First-principles data

formula; theory; Pt–C interatomic distance for the bond that reacts in the first reactant [Å]; Mayer's bond order for the reacting platinum-carbon bond in the first-listed reactant; Hirshfeld partial charge on the Pt atom of the first reactant [e]; r_H–H (reacting bond, reactant 2) [Å]; bond order (Mayer) of the second reactant's H-H bond involved in the reaction
homogeneous gas-phase protolytic reaction between PtH(CH3)(CO)2 and H2 producing PtH2(CO)2 and CH4; ωB97X-D3(BJ); 2.09; 0.86; 0.19; 0.76; 1.00